Simulation summary

| Crystal | Symmetry | System | Method | Remark | net magnetization [μB/atom] |
|---|---|---|---|---|---|
| L10 MnPd | No. 123 | - | v2-sregTM | - | 0.0 |
| CoPtNi2N | No. 123 | - | r2SCAN-L | not the ground state | 0.0 |
| MnBeZn2O4 | No. 121 | uniaxial strain ε = -1.6% along [110] | r2SCAN | - | 0.6 |
| MnSe | No. 119 | - | r2SCAN | - | 0.0 |